Calculated properties

Calculations on BiLi (#166) with PBEsol yield a calculated energy gap of 0.00 eV. Experimentally, BiLi (α, L1_0, P4/mmm) has a band gap of 0 eV (a metal, no gap).